Calculated properties

Compound & Symmetry & Functional & Calculated bandgap [eV] \\
\hline
Ga3AsN2 & P3m1 & DFT (r2SCAN) & 0.00 \\